Calculations on Ta_V (site 1 of 3) in V6MoRu (P4/mmm, No. 123) (1-in-24 replacement) with BEEF-vdW (remark: doubtful: it includes the strain energy of another functional's geometry) yield a substitution energy of 0.38 eV.
With rVV10, we obtain for Nb2Mo2S5Se3 (P1, No. 1) a density of states within about 0.4 eV of the Fermi level of 0.609 states/eV per atom.
Calculations on V_Ag^{0} (next to 6 Al and 3 Zr) in ZrAgAl (P31m, No. 157) (27 atoms per supercell, pure elements as reference) with HSE06 hybrid DFT (remark: doubtful: it includes the strain energy of another functional's geometry) yield a defect formation energy of 0.98 eV.
With r²SCAN+rVV10, we obtain for the (010) surface of Ti3Ru (Immm) (8.9 Å film) a density of states within about 0.2 eV of the Fermi level of 1.058 states/eV per atom.
Calculations on the (11-20) surface of CrWCN (P3m1, No. 156) (film 4.2 angstroms in thickness) with SCAN+rVV10 (remark: doubtful) yield a work function of 4.48 eV.
With r2SCAN meta-GGA, we obtain for a neutral C-on-S antisite (next to 6 Ti) in ZrTi3C2S2 (P3m1) (32-atom cell) a density of states within about 0.4 eV of the Fermi level of 0.312 states/eV per atom.
With r2SCAN meta-GGA, we obtain for the (100) surface of Zr2Sn (P4/nmm, No. 129) (film 8.1 angstroms in thickness) a density of states within about 0.2 eV of the Fermi level of 1.216 states/eV per atom.
Calculations on Ag8PdZnAl2 (P4mm, No. 99) (intermediate pair) with HSE06 hybrid DFT (remark: doubtful: it includes the strain energy of another functional's geometry) yield an interaction energy of the pair (negative for attraction) of -0.195 eV.
With OFR2, we obtain for V_Ge^{0} (next to 4 Sn) in Si5Ge2Sn3 (Imm2, No. 44) (30 atoms per supercell, pure elements as reference) (remark: doubtful: it includes the strain energy of another functional's geometry) a defect formation energy of 1.51 eV.
Calculations on Sc2Zr2Fe2SiGe3 (Cm, No. 8) with HSE06 hybrid DFT yield an energy of formation of -0.54 eV/atom.
Calculations on the (100) surface of Ge3Si2C (I-4m2) (3.7 Å film, hydrogen-capped) with HSE06 hybrid DFT (remark: doubtful: it includes the strain energy of another functional's geometry) yield a surface energy relative to the bulk and H2 molecules of -0.181 J/m².
Calculations on the (001) surface of CaAgF4 (I41/a, No. 88) (film 10.1 angstroms in thickness) with r2SCAN meta-GGA yield a surface energy of 0.43 J/m2.
Calculations on substitutional vanadium on the Ta site (15-fold site) in Ta4Cr3 (Cmmm, No. 65) (1-in-16 replacement) with r²SCAN+SOC (remark: doubtful: it includes the strain energy of another functional's geometry) yield a substitution energy of 0.61 eV.
With DFT (PBEsol), we obtain for Sb_Cu in 2H-CuAlO2 (1-in-8 replacement) (remark: doubtful: the moment doesn't fit the electron count, so bands are partly filled on this k-mesh) a net spin moment of the cell of 0.872 μB and a largest spin moment on one atom of 0.148 μB.
With DFT (PBEsol), we obtain for Ru3Ir2NiAl2 (P4/mmm) a computed band gap of 0.00 eV.
With r2SCAN meta-GGA, we obtain for Mg4Te3SO16 (P-43m) a mean electron mass of 0.79 m_e.
Calculations on the (010) surface of Sr3In4Al2 (C2/m, No. 12) (film 9.7 angstroms in thickness) with vdW-DF yield a work function of 3.11 eV.
Calculations on Hf3Te2 (I4/mmm, No. 139) with rVV10 yield a density of states within about 0.4 eV of the Fermi level of 0.638 states/eV per atom.
With DFT (PBEsol), we obtain for Cd substituting for Hf in cotunnite HfO2 (Pnma) (1 in 8) a net spin moment of the cell of 2 μB and a largest spin moment on one atom of 0.338 μB.
With r2SCAN meta-GGA, we obtain for the (110) surface of SnSeTe (C2/m) (3.8 Å film) a computed band gap of 1.36 eV.
With MACE-MPA-0 (machine-learned potential), we obtain for the (110) surface of AuAg (Pmma) (12.2 Å film) a surface energy of 0.83 J/m2.
With HSE06 hybrid DFT, we obtain for Ta4Mo3 (I4/mmm, No. 139) a density of states within about 0.4 eV of the Fermi level of 0.766 states/eV per atom.
With PBEsol+DMFT, we obtain for Mn_i^{0} in Na2MnSiO4 (Pc, No. 7) (supercell size: 32 atoms) a largest lasting moment of a d shell in the paramagnet of 4.830 μB and a largest instantaneous moment of a d shell of 4.848 μB.
With r²SCAN+D3(BJ), we obtain for a neutral H interstitial in Pd2S3 (Pmmn) (30-atom cell, Pd-rich) a defect formation energy of 0.91 eV.
Calculations on TiSbP3 (Pm, No. 6) with HSE06 hybrid DFT (remark: doubtful: the cell and its end members may not have kept one structure) yield an energy of mixing from TiP4 and TiSb4 in the Cmmm structure of 57.25 meV/atom.
Calculations on the (100) surface of ScPt2Zn (I-4m2, No. 119) (film 5.7 angstroms in thickness) with HSE06 hybrid DFT yield a density of states within about 0.2 eV of the Fermi level of 0.453 states/eV per atom.
Calculations on a sheet of MnPt3O8 (R-3m) (2 layers) with r²SCAN+rVV10 (remark: not the ground state) yield an electron affinity of 5.86 eV.
With r2SCAN meta-GGA, we obtain for Sn_i^{0} in Zn2SnSe4 (P-42m, No. 111) (supercell size: 28 atoms) a largest shift of a host atom of 1.860 Å.
Calculations on C_i^{0} in Hf5ZrN6 (Cm, No. 8) (supercell size: 36 atoms) with DFT (PBEsol) yield a density of states within about 0.4 eV of the Fermi level of 0.244 states/eV per atom.
With DFT (PBEsol), we obtain for a (100) surface slab of Fe4Pd4Ni5 (thickness t ≈ 9 Å (ordered-cell indices), Co substitution at the outermost Fe sites) a net moment of 1.22 μB/atom.
With HSE06 hybrid DFT, we obtain for a sheet of ZrS2Br2 an ionization energy of 6.83 eV.
Calculations on V_In^{0} (site 1 of 2) in In4GaB2As7 (Imm2, No. 44) (supercell size: 28 atoms) with r2SCAN meta-GGA yield a mean outward shift of the defect site's first shell of neighbours of -0.256 Å and a largest shift of a host atom of 0.454 Å.